{"formula": "ZB indium phosphide", "case": "point defect C_{P}, charge state -1", "xc": "GGA-PBEsol", "nearest-neighbor C–In distance (4 In atoms) [Å]": 2.24, "stretching force constant between carbon and each of its 4 nearest indium atoms [eV/Å²]": 6.8}